| formula | case | method | remark | result |
|---|---|---|---|---|
| β-Si₃N₄(0001) with 6.0 NH₂/nm² and 6.0 NH/nm² | band of the antisymmetric Si-N stretch of NH bonded to two Si (mixed with the rock of NH2 bonded to Si; one mode per cell) at the reacting site after the step N-H* + Hf(NEtMe)4 → N-Hf(NEtMe)3* + HNEtMe, 1.5 nm² supercell | rev-vdW-DF2 | such values missed their lab check in r2SCAN+rVV10; the product may have lower forms | wave number (harmonic) 914 1/cm |
| otherwise H-passivated Si(001)-(2×1) surface | band of the antisymmetric deformation of SiH3 bonded to Si (2 modes per cell) at the reacting site after the step Si2H6(g) → Si2H5* + H* (at the two atoms of one dimer (bare Si and bare Ge)), 2.4 nm² supercell | r²SCAN+rVV10 | the product may have lower forms | intensity-weighted centroid of the harmonic frequencies 936 1/cm; harmonic wavenumber after deuteration (H → D) 673 1/cm |
| α-quartz silicon dioxide | complex of a B substitutional on Si and a S substitutional on O, charge -1, C1 symmetry, local vibrational mode: the highest of 2, in a phonon gap | DFT-r2SCAN | its lab check passed, but had no case like this | wave number within the harmonic approximation 931 1/cm; mode wavenumber in the harmonic approximation (defect B as B-10 rather than B-11) 952 1/cm |
| Ge(100)-(2×1), with one OH and one H on each dimer, and every OH on the same side of the row | band of the Ge-H stretch of GeH bonded to three Ge (3 modes per cell) at the reacting site after the step O-H* + HfCl4 → O-HfCl3* + HCl, 1.3 nm² cell | rev-vdW-DF2 | the product may have lower forms | intensity-weighted centroid of the harmonic frequencies 2007 1/cm |